DFT results

Q: What does PBE give for rhombohedral Ge1 Sb2 Se2 Te2 (R3m, rhombohedral)?
A: The conduction-band effective mass is 0.14 m_0.